DFT-r2SCAN predicts that RbKCu2F6 [I422] (at 4 GPa) has a cell volume per atom of 13 Å3/atom. DFT-HSE06 predicts that Ru2CoPt4Ti [P4/mmm] (remark: not the ground state; doubtful; without LO-TO splitting) has a top zone-centre optical mode of 268 1/cm. DFT-PBEsol gives Ni3Cd [I4/mmm] (FM) an average DOS within approximately ±0.4 eV of the Fermi level of 1.311 states/eV per atom, a spin polarisation in the vicinity of the Fermi level of -33.95 % and a largest atomic spin magnetic moment of 0.344 μ_B. DFT-HSE06 predicts that GeSi5 [P2/c] (+3% biaxial strain in (001), no Poisson relaxation) has a me* of 0.28 m₀. MS2 gives Mg2ZnSnO4 [C2/m] a calculated smallest valence-to-conduction band gap at the same k-point of 1.232 eV. PBEsol+D3 predicts that CsAgGeF6 [P312] has a me* of 0.63 m₀. DFT-PBEsol predicts that Ni3In2Bi [P6/mmm] (P6/mmm order with 67% unlike pairs) (remark: doubtful: a label or description may not fit the structure that was computed) has an average DOS within approximately ±0.4 eV of the Fermi level of 0.668 states/eV per atom and an E − E(P-6m2 ordering) of 17.92 meV/atom. LC-ωPBE predicts that LiNiO6I [P312] has a cell volume per atom of 11 Å3/atom. r²SCAN+D3(BJ) predicts that TiVHf2S8 [P-3m1] has a density of 4.851 g/cm^3, an avg. NN distance rNN of 2.469 Å, a length of lattice vector a of 3.499 Å, a unit-cell edge length c of 22.99 Å and an average Hf-site bond length (6 nearest neighbors) of 2.512 Å. PET-MAD-S 1.6 (machine-learned potential) gives MgCd2SnO4 [Imm2] (5 GPa) a cell volume per atom of 14 Å3/atom. GW (G0W0@r²SCAN) gives CuAuAl2S4 [I-4] (at 2 GPa) a calculated smallest valence-to-conduction band gap at the same k-point of 2.292 eV. TASK gives Ba2LaAcO4Br2 [Amm2] (lattice fixed to that of Ba2LaAcO4I2) a calculated bandgap of 5.5 eV. DFT-HSE06 gives MoRu3Ni2 [Amm2] (+2% uniaxial deformation along [100]) a calculated bandgap of 0.0 eV. HISS predicts that C2N2O6S2 [C2/c] (6 GPa) (remark: doubtful) has a hole effective mass (harmonic mean over directions) of 4.647 m₀. LDA+SOC predicts that beryllium telluride (BeTe) [F-43m] ((111) biaxial strain, ε = +0.8%) has a me* of 0.35 m₀. DFT-HSE06 predicts that BeZnHg4S2Se4 [Cm] has a calculated smallest valence-to-conduction band gap at the same k-point of 1.037 eV.